Within r²SCAN, monoclinic U-Ir compound U3Ir [C2, no. 5] (remark: the magnetic order is undecided) is found to have a net magnetization of 0.00 μ_B/atom.
Within r²SCAN, cubic Ti-Ir-Pb compound Ti6IrPb [Pm-3, no. 200] is found to have a net magnetization of 0.00 μ_B/atom.
Within r²SCAN, orthorhombic sodium yttrium titanium oxide (NaYTiO4) [Pnma, no. 62] is found to have a net magnetization of 0.00 μ_B/atom.
Within r²SCAN, monoclinic Li3PO2S2 [P21/c, no. 14] is found to have a net magnetization of 0.00 μ_B/atom.